{"formula": "CaZn₅", "sg": "P6/mmm, hexagonal", "observed": "formation enthalpy = -33 kcal/mol, or -0.239 eV/atom (hexagonal, 298 K)", "xc": "r2SCAN", "remark": "doubtful: it includes the strain energy of another functional's geometry", "formation energy [eV/atom]": -0.3}
{"formula": "LiFeHfO4", "sg": "I-4m2", "xc": "PBE", "formation energy [eV/atom]": -2.4}
{"formula": "AlAs₆B₅", "sg": "Amm2, orthorhombic", "xc": "LDA", "remark": "doubtful: it includes the strain energy of another functional's geometry", "formation energy [eV/atom]": 0.5}
{"formula": "AlPd", "sg": "R3̄m, rhombohedral", "observed": "AlPd (phase not stated): formation enthalpy = -185 kJ/mol", "xc": "SevenNet-0 (machine-learned potential)", "formation energy [eV/atom]": -0.8}
{"formula": "SeTeV", "case": "2D form", "xc": "LDA", "remark": "doubtful: it includes the strain energy of another functional's geometry", "formation energy [eV/atom]": -0.5}
{"formula": "thorium dodecaboride", "sg": "Fm3̄m, cubic", "xc": "r2SCAN", "formation energy [eV/atom]": -0.3}
{"formula": "Hf₃S₁₀V₂", "sg": "P3̄m1, trigonal", "xc": "PBE+D3(BJ)", "formation energy [eV/atom]": -1.3}
{"formula": "zinc germanium dinitride", "sg": "P2₁/c, monoclinic", "xc": "PBEsol", "formation energy [eV/atom]": -0.2}